First-principles data

crystal	symmetry	functional	V/N [Å³ per atom]
NbW4S9Te	R3m, No. 160	rev-vdW-DF2	18.7